Calculated properties

## bare Ta(110) surface, surface Ta atom (bonded to 10 Ta, and to O of the adsorbate; 0.1 Å above the adsorbate-free surface's top heavy atom; one of 4 alike) beside reacted H2O2 (split into 2 × OH (on Ta)), coverage 0.81 per nm²
r2SCAN ΔSCF on r2SCAN+rVV10 geometries results
remark: other products may be lower
Ta 4f7/2 core-level binding energy relative to E$_{F}$ (calibrated against one experimental peak): 22.17 eV
ΔBE(Ta 4f7/2) vs. the substrate peak: 0.60 eV
Ta 4f7/2 CLS in the initial-state approximation, relative to the substrate peak: 0.71 eV
relaxation contribution to the Ta 4f7/2 chemical shift with respect to the substrate peak: -0.11 eV